{"formula": "Pt2VNb5", "sg": "P-4m2", "xc": "r²SCAN", "V-site μ_spin magnitude (incl. SOC) [Bohr magnetons]": 1.26}
{"formula": "InAuTe", "sg": "P3m1", "xc": "r2SCAN+rVV10", "λ at the reflectance dip [nm]": 560, "dip reflectance [%]": 57}
{"formula": "Ga4Ni5Nb", "sg": "P4/mmm", "xc": "r²SCAN", "first-neighbor distance r(Ni–Ga) [Å]": 2.45, "first-neighbor distance r(Nb–Ni) [Å]": 2.72}
{"formula": "UPb3Na2Te6", "sg": "C2/m", "xc": "r2SCAN+rVV10 shifted to the HSE06 gap", "calculated absorption edge offset above E_g [eV]": 0.22, "direct absorption onset at α = 10 μm⁻¹ [eV]": 2.38, "α_direct at λ = 589 nm [per μm]": 5.4, "ideal solar cell efficiency for a 0.5 μm thick absorber with direct absorption only [%]": 25.3}